First-principles data

r²SCAN run on Mg6RhIn2 in P-62m, no. 189 finished: shear modulus = 30.5 GPa, Young's modulus = 76.7 GPa, Poisson ratio = 0.26, density = 4.27 g/cm³, hydrostatic bulk modulus = 52.7 GPa, universal anisotropy index = 0.11
r2SCAN+rVV10 run on K4P3 in Cmcm, no. 63 finished: shear modulus = 13.6 GPa, Young's modulus = 33.6 GPa, Poisson ratio = 0.24, density = 2.02 g/cm³, hydrostatic bulk modulus = 20.9 GPa, universal anisotropy index = 0.47